Calculated properties

Ce2O2Te in P-3m1 by PBEsol => ΔH_f -2.80 eV/atom
CsAgAsCl6 in C2 by TM => ΔH_f -0.92 eV/atom
tetragonal V4MoC4 in I4/m, #87 by PET-OMAD-S (machine-learned potential) => ΔH_f -0.55 eV/atom
HgAg2SiS4 in I-42m by PBEsol => ΔH_f -0.35 eV/atom